Calculated properties

RPBE//r2SCAN+rVV10 run on fluorinated α-Al2O3(0001), with 15.3 F per nm², reaction Al(NH2)* + F* + NH3(g) → Al(NH2)2* + HF(g) at a top Al atom (originally bonded to 3 O and 3 F), 1.37 nm² cell (remark: not checked against measurements; a state may be metastable) finished: reaction energy of the ligand's uptake = 1.09 eV